DFT results

## Ga5InTe6, nanosheet, in-plane ε_xx = ε_yy = +2.4%
PBEsol+D3(BJ) results
calculated band gap: 1.31 eV